Simulation summary

PET-OMat-S (machine-learned potential) run on orthorhombic Al4InP5 in Imm2 finished: Debye temperature ΘD from the average sound velocity = 460.7 K
DFT-HSE06 run on Fe3CoB2 in Fmm2 finished: heat of formation = -0.16 eV per atom
DFT-PBEsol run on PdPbBr6 in R-3m finished: lowest zone-center optical phonon frequency (negative if imaginary) = -41.81 cm⁻¹
DFT-HSE06 run on tetragonal ThCs2Br5I in I4mm finished: unit cell dimension a = 8.209 Å, lattice parameter c = 11.76 Å, crystal density = 4.292 g cm⁻³, mean distance to the closest neighbouring atom = 3.137 Å, shortest Cs nearest-neighbour distance = 4.089 Å, maximum first-shell Cs–neighbour separation r_max = 4.175 Å